Calculated properties

Q: What does r2SCAN give for an O atom (bonded to 2 In, 1 Ga and 1 Zn at 1.91 to 2.24 Å) in amorphous indium gallium zinc oxide with an atomic ratio of In:Ga:Zn = 1:4:1 (undefected host, quenched structure no. 7) (remark: such values missed their lab check; a learned potential made the glass)?
A: The NQCC C_Q for ¹⁷O is -2.32 MHz and the quadrupolar asymmetry parameter η_Q is 0.60.

Task: estimate the r2SCAN result for an O atom (bonded to 4 In; 3.44 Å from the defect) at an O vacancy (charge +2; the missing O was bonded to 2 In and 1 Zn; nearest metals Zn at 1.7 Å, In at 2.5 Å, In at 2.6 Å, In at 3.4 Å and In at 3.5 Å) in amorphous indium gallium zinc oxide with an atomic ratio of In:Ga:Zn = 10:1:1 (remark: not checked against measurements; a learned potential made the glass; without the cell's charged background, about 0.2 eV higher per unit of positive charge; with the core hole its sign may differ).
Answer: initial-state oxygen 1s core-electron binding energy minus its mean value in the film without defects 0.52 eV and initial-state chemical shift of the O 1s XPS binding energy from the same atom's defect-free value 0.08 eV

Q: What does HSE06 on r²SCAN geometries give for rhombohedral InGaZnO4 (R3m) with P substituting for 11.1% of the Zn (1.4×10²¹ dopants per cm³) (non-SOC calculation, crystal with distinct Ga and Zn layers, ordered array of charge-neutral dopants, local symmetry C_s, undoped lattice constants from r2SCAN) (remark: not checked against measurements; the host is distorted throughout the cell; another form is close in energy, and other methods may prefer it; the valence band edge is ill-defined)?
A: The shift on doping of the fourth-lowest level into which the valence band edge splits is 0.248 eV and the spectral weight of the fourth-lowest level into which the valence band edge splits is 13 %.

Task: estimate the PBEsol + Landauer transport result for Sn solute at a symmetric Σ11 (113)/[1-10] tilt boundary in BCC Mo (sitting substitutionally on Mo positions, solute excess counted as 1.01 solute atoms per nm²) (remark: the same calculation in r2SCAN missed its lab check on pure metals' clean boundaries; may not be converged; the boundary changed form in its last relaxation).
Answer: ΔRA relative to the clean boundary 0.017 fΩ m², specific resistance 0.834 fΩ m², 1 − T̄ (T̄ = mean electron transmission probability) 51.2 % and Landauer conductance per unit area 0.6145 ×10¹⁵ S/m²

Q: What does HSE06 give for aluminum incorporated on the magnesium sublattice adjacent to nitrogen incorporated on the oxygen sublattice in cubic MgO (Fm-3m, cubic) (charge +1, spin 1/2, about C2v symmetry, nucleus: O with 6 Mg at 2.10 to 2.14 Å, 2.93 Å from the atom with the most spin, mean of 2 alike)?
A: The p-projected spin magnetization within the atom's PAW sphere is 0.038 electrons.

Task: estimate the r2SCAN result for BAs (F-43m) (under a constant hydrostatic pressure of 4 GPa, in tension along [100], other stresses relaxed, stress and strain counted from the hydrostatic state).
Answer: transverse strain ε_[010] under an applied tensile strain of 15% -1.7 %, transverse strain ε_[010] under an applied tensile strain of 17.5% -1.8 %, transverse strain ε_[010] under an applied tensile strain of 20% -1.8 %, transverse strain ε_[010] under an applied tensile strain of 22.5% -1.8 %, transverse strain ε_[010] under an applied tensile strain of 25% -1.7 % and transverse strain ε_[010] under an applied tensile strain of 27.5% -1.7 %

Task: estimate the RPBE//rev-vdW-DF2 result for AlH3Cl adsorbate on NiAl(100), Al-terminated (remark: the same calculation in rev-vdW-DF2 missed its lab check).
Answer: formation energy relative to Al(s), HCl(g) and H2(g) -2.81 eV

Task: estimate the r²SCAN on r²SCAN+rVV10 geometries result for an N atom (in C6H20N4Ta; bonded to 2 C and Ta; one of 2 alike) of the adsorbed product of the step O-Ta(NMe2)4* + NH3 → O-Ta(NH2)(NMe2)3* + HNMe2 (earlier: Ta(NMe2)5 binds at O-H and loses NMe2 as HNMe2) on (101) surface of α-cristobalite SiO2 with a single-silanol density of 4.9 nm⁻² (θ = 0.61 nm⁻²) (remark: the product may have lower forms).
Answer: net Bader charge of the nitrogen atom in the ground state -1.26 e, QTAIM charge of N in the presence of the core hole, including the hole's charge -1.19 e, core-hole-induced increase in the adsorbate's Bader electron count (overestimates CT) 0.14 and highest minus lowest initial-state N 1s core-level shift (CLS) among like atoms 0.17 eV

Q: What does DD-PBE0 on HSE06 geometries give for sulfur incorporated on the oxygen sublattice in ZrHfO4 (Pc, monoclinic) (polar orthorhombic phase, Hf and Zr in alternate (001) planes, charge -1, spin 1/2, on the O site with 1 Hf and 2 Zr at a mean 2.11 Å, about C1 symmetry, nucleus: Hf with 7 O at 2.06 to 2.24 Å, 3.29 Å from the atom with the most spin) (remark: hardly checked against measurements for such a metal; the isotropic part lacks core polarization)?
A: The ¹⁷⁷Hf isotropic hyperfine parameter a_iso is 16.1 MHz and the ¹⁷⁷Hf dipolar HFC A_dip (A∥ = A_iso + 2A_dip) is -0.86 MHz.

Q: What does DD-PBE0 give for Cl interstitial in amorphous In-Ga-Zn-O (In:Ga:Zn = 2:3:1) (site where it sits as a chloride ion in charge state -1, Cl bonded to Zn at 2.40 Å and In at 2.50 Å, E_F at the CBM, relative to ½Cl2) (remark: a learned potential made the glass; not checked against measurements; one site in one model; includes a lasting rearrangement of the glass)?
A: The ΔE_f (charge -1) is -2.43 eV.

Task: estimate the r²SCAN+rVV10//rev-vdW-DF2 result for the elementary step Si3H8* → SiH3SiH2SiH2* + H* on tetragonal WSi2(112) (Si termination) with CO pre-adsorbed at 9.6 per nm² (cell cross-section 1.24 nm^2) (remark: the same calculation in rev-vdW-DF2 missed its lab check on clean surfaces' barriers; the surface itself rearranges; the layer rearranges into a lower form than its reference; the layer has a lower arrangement that the search missed; counts from the reactant's rearranged layer; the top may be too high, as its layer is in a higher form than the reactant's; the search may have missed a lower arrangement of the layer; may include a further rebuilding of the surface; the layer is metastable; only an estimate, as no saddle converged; the top lies below the separated reactants or products).
Answer: activation energy from the adsorbed reactant 1.22 eV

Task: estimate the HSE06 result for interstitial Ni in alpha-Al2O3 (R-3c) (net spin 1 μB at charge -1 and 0 μB at charge -2) (remark: one charge is never the lowest (negative U); one vibration describes it poorly; such barriers missed their lab check, and real ones can be far lower).
Answer: classical thermal barrier for electron capture from the 1D configuration-coordinate model, starting charge state -1 0.13 eV

Task: estimate the RPBE//rev-vdW-DF2 result for the reaction C2H6* → 2 CH3* on Al-terminated Ni2Al3(10-11) (remark: not checked against measurements).
Answer: Δ_rE for separately adsorbed species -0.70 eV

Task: estimate the harmonic transition-state theory on r²SCAN+rVV10//rev-vdW-DF2 result for the splitting of surface-bound MoO2Br into surface-bound MoOBr and one oxygen adatom on the molybdenum/silicon-terminated (110) face of tetragonal MoSi2 (remark: the same calculation in rev-vdW-DF2 missed its lab check on barriers; only an estimate, as no saddle converged).
Answer: log10(k_1/s⁻¹), forward step, T = 200 °C 9.5, log10(k_1/s⁻¹), forward step, T = 300 °C 10.0, log10(k_1/s⁻¹), forward step, T = 400 °C 10.3 and log10 of the reverse rate coefficient in s⁻¹ per surface site at 300 °C, for unit coverages of the reacting species 6.7

Q: What does rev-vdW-DF2//r²SCAN+rVV10 give for the reaction AlCl3(g) → AlCl2* + Cl* (dissociative adsorption; AlCl2 goes to the C atom and Cl to the Si atom) at two bonded surface atoms (bare Si and bare C) on otherwise H-covered 4H-SiC(11-20) (1.07 nm² cell) (remark: r2SCAN+rVV10 missed its lab check on barriers; a higher saddle may lie on the way; the saddle covers only a later part of the step; the saddle covers only part of the step)?
A: The energy barrier in the reverse direction is 0.06 eV.

Task: estimate the PBEsol on HSE06 geometries result for Mn on Al's site in wurtzite AlN (P63mc) (charge +2, spin 1, about C3v symmetry, nucleus: Al with 4 N at 1.87 to 1.97 Å, 3.12 Å from the atom with the most spin, mean of 3 alike).
Answer: ²⁷Al quadrupolar coupling constant 8.01 MHz and ∫(ρ↑ − ρ↓) dV over the atom's Voronoi cell 0.008 electrons